Simulation summary

hexagonal TiSiC<sub>2</sub> in P6<sub>3</sub>mc by PET-MAD-S 1.6 (machine-learned potential) -> volume 11.7 Å³ per atom
trigonal In<sub>5</sub>AlP<sub>6</sub> in P3m1 by PBEsol+D3(BJ) -> mean electron mass 0.09 electron masses
VHfS<sub>2</sub>Se<sub>2</sub>, sheet by DFT-PBE -> mean distance to the nearest neighbour 2.487 Å, height between the outermost atoms 3.317 Å, lattice constant a 3.511 Å, lattice constant b 6.109 Å, mean distance from the Hf site to its 6 nearest neighbours 2.611 Å
trigonal ordered Mg<sub>0.5</sub>Zn<sub>0.5</sub>O in P3m1, +1.2% uniaxial strain along [0001] by GW (G₀W₀@PBE) -> calculated band gap 3.38 eV [measured: Mg0.5Zn0.5O (alloy): band gap = 4.5 eV (film, metastable solid solution)]
monoclinic TiCl<sub>4</sub> in P2/c by PBE+D3(BJ) (remark: doubtful) -> mean electron mass 3.79 electron masses
monoclinic TaNb<sub>2</sub>CN<sub>2</sub> in C2, +2.4% biaxial strain in the (100) plane by DFT-PBEsol (remark: doubtful: the k-mesh, or the interpolation on it, may be too coarse) -> density of states within about 0.2 eV of the Fermi level 0.433 states/eV per atom
ScNbCl8 in P2 by DFT (LDA) -> calculated band gap 1.49 eV
NbWAl10 in P312, +2% biaxial strain in the (0001) plane by DFT-r2SCAN -> strain normal to the (0001) plane -0.953 %
fluorite-type CoSi<sub>2</sub> by GFN1-xTB (tight binding) -> lowest optical phonon at the zone centre (negative if imaginary) 309.0 cm⁻¹
hexagonal MoSSe in P-6m2 by PBE+D3(BJ) -> lattice constant a 3.209 Å, lattice constant c 12.39 Å, density 6.223 g/cm³, mean distance to the nearest neighbour 2.463 Å, shortest distance from S to its first shell of neighbours 2.414 Å, longest distance from S to its first shell of neighbours 2.414 Å
WMo3Ru12 in Pmm2, -3% uniaxial strain along [001] by PET-OMat-S (machine-learned potential) -> volume 14.1 Å³ per atom
cubic Nb<sub>3</sub>WC<sub>4</sub> in Pm-3m by DFT-PBEsol -> volume 10.8 Å³ per atom
PbZrNAs in P3m1 by rev-vdW-DF2 -> volume 22.3 Å³ per atom
tetragonal NbRuCoAl in P4mm, -1.6% biaxial strain in the (001) plane by DFT-PBEsol (remark: doubtful) -> longest distance from Co to its first shell of neighbours 3.040 Å
tetragonal MoGeSi in I4mm, +2% biaxial strain in the (001) plane by RPBE (remark: doubtful) -> density of states within about 0.2 eV of the Fermi level 0.119 states/eV per atom
ZnHfO3 in R3c by DFT-PBE -> shear modulus (Hill average) 77.20 GPa, Young's modulus (Hill average) 200.2 GPa, elastic constant C11 287.7 GPa, elastic constant C12 126.6 GPa, elastic constant C13 105.7 GPa
Bi2O2Te in R3m, at 6 GPa by optB88-vdW -> calculated smallest direct gap 0.557 eV
In2Ga3AlN6 in Pm by HSE06@PBE -> calculated smallest direct gap 1.592 eV
NiCuAl2 in P4mm by DFT-PBEsol -> volume 12.7 Å³ per atom
SrPbRu2O6 in I-42m by WC (remark: doubtful: it includes the strain energy of another functional's geometry) -> energy of formation -1.55 eV per atom
Al5P3As2 in R3m, +2% uniaxial strain along [0001], other dimensions held by HSEsol -> calculated band gap 1.84 eV
tetragonal PbCaTa<sub>2</sub>O<sub>6</sub> in I-42m by DFT-r2SCAN -> density of states within about 0.2 eV of the Fermi level 0.344 states/eV per atom
MgCuZnO3 in P3m1, on the lattice of MgCdZnO3 by DFT-PBEsol -> bulk modulus 74 GPa
monoclinic In<sub>3</sub>Ge<sub>2</sub> in C2/m, on the lattice of In3Sn2 by DFT (LDA) -> density of states within about 0.2 eV of the Fermi level 0.496 states/eV per atom